We ran DFT (r2SCAN) on a (010) slab of SnAuScS₂Se in Cmcm (7.0 Å thick film) and found that its surface energy is 0.2 J/m2.